Computed values

According to r2SCAN+rVV10, the etch step (*Ge)GeHCl2 → *GeCl + GeHCl(g) (GeHCl leaving) on Ge(111) surface with each topmost Ge atom bonded to one H atom (periodic slab with a lateral area of 1.25 nm²) (remark: the saddle may be that of another motion) has a zero-point energy correction to the activation energy of -0.06 eV.